clean monoclinic HfO2(-111) surface, Cl atom (bonded to Mo; 2.4 Å above the adsorbate-free surface's top heavy atom) of intact adsorbed MoOCl4, surface coverage 0.76 nm⁻² | HSE06 ΔSCF on r²SCAN+rVV10 geometries (remark: not checked against measurements) | Cl 2p3/2 binding energy minus that of Cl bonded to Mo in gaseous MoOCl4: -1.47 eV
α-quartz SiO2, Na–Al complex (Na_{i}–Al_{Si}), charge 0, atom: Na with 6 O at 2.16 to 2.65 Å, part of the defect | HSE06 ΔSCF on r²SCAN geometries (remark: such values missed their lab check, which had only other elements) | Na 1s core-level binding energy shift relative to interstitial Na in charge state +1: -1.21 eV